DFT results

RPBE run on Pd solute at the (10-12)[1-210] symmetrical tilt grain boundary in hcp Ru, areal solute density 1/0.69 nm⁻² (remark: the same calculation in r2SCAN missed its lab check) finished: solute segregation energy to the lowest-energy site from a substitutional site in bulk Ru (negative if bound) = -0.33 eV